First-principles data

DFT (PBEsol) gives ordered AgCl0.8Br0.2 (I4/mmm, #139) a V/N of 20.8 A^3/atom.

DFT (LDA) predicts that TiO2 (Fd-3m, #227) has a bulk modulus of 101 GPa. Experiment gives TiO2 (rutile, P42/mnm) a bulk modulus of 224 GPa.